According to DFT-r2SCAN, Ta2CoZn (C2/m) (no spin) has a formation energy of -0.07 eV/atom.
According to r²SCAN+rVV10, HgThMoSe₆ (P1, no. 1) has a volume of 27.0 Å³/atom.
At the DFT-r2SCAN level, ScMn₄Si₂ (P4₂/mnm, no. 136) shows a volume of 14.6 Å³/atom.
According to PBEsol+DMFT at 600 K with U = 6.5 eV, MnTi₂O₄ (P4₁, no. 76) (u: 6.5, double counting: following, bands: pbesol, kelvin: 600) has a magnetic ions' share of the states at the poorer edge of the gap by DMFT, taken as 0 if there is no gap or a wide band sets it of 88 %.